Simulation summary

crystal	symmetry	case	functional	remark	Sc-rich equilibrium activation enthalpy of diffusion via V_Sc, with its most stable site as the zero of energy [eV]	activation energy for Al-vacancy-mediated diffusion at equilibrium under Sc-rich conditions, referenced to the most stable site [eV]	activation energy for Sc-vacancy-mediated diffusion at equilibrium under Al-rich conditions, referenced to the most stable site [eV]	Al-rich equilibrium activation enthalpy of diffusion via V_Al, with its most stable site as the zero of energy [eV]
ScAl	No. 221	calcium impurity atoms dissolved, rich limits set by the pure elements or spontaneous vacancies, ignoring other compounds	optB86b-vdW on r²SCAN geometries	the same calculation in r2SCAN missed its lab check; this route is in doubt	2.73	3.32	1.78	6.17